Benchmark for mückeite (BiCuNiS3)

Density
- expt.: 6.07 g/cm³ (mückeite)
- calculated, DFT-r2SCAN: 6.19 g/cm³